compound, symmetry, system, method, remark, result
HgCa3N, Pm-3m, -, r²SCAN, -, mass per unit volume 4.79 g/cc; formation energy ΔEcp relative to the most competing phases -15 meV atom⁻¹; cohesive energy 3.09 eV per atom
ordered Hf0.5Zr0.5, P-6m2, -, LDA, -, average volume per atom 21.3 Å3/atom
AlPt2Ba, Pmmn, -, r²SCAN, -, average volume per atom 23.7 Å3/atom
Al3Th2Si, P6/mmm, -, r²SCAN, -, elastic shear modulus 62 GPa; Young's modulus E 153 GPa
Ga4CdSb4S, R3m, -, r²SCAN, -, average volume per atom 28.2 Å3/atom
Dy2GaSi, Amm2, -, r²SCAN, -, mass per unit volume 7.79 g/cc; formation energy ΔEcp relative to the most competing phases -18 meV atom⁻¹; electronic DOS g(EF) 0.34 per eV per atom
1T-germanium ditelluride, -, (20-21) surface plane, r2SCAN+rVV10, perhaps lowered by a distortion, E_surf 0.22 J m⁻²
TiMgN2, I-42d, -, r²SCAN, -, incompressibility 151 GPa